{"formula": "non-crystalline Ni60Al15C25", "case": "melt-and-quench model, FM starting guess for the moments", "xc": "DFT (PBEsol)", "remark": "some light atoms bonded to each other; a learned potential made the glass", "typical nearest-neighbor distance rNN among Al atoms [Å]": 2.84, "typical Al–C distance (closest C to each Al) [Å]": 2.61, "typical Al–Ni distance (closest Ni to each Al) [Å]": 2.38, "typical nearest-neighbor distance rNN among C atoms [Å]": 1.43, "typical C–Ni distance (closest Ni to each C) [Å]": 1.88, "typical nearest-neighbor distance rNN among Ni atoms [Å]": 2.43}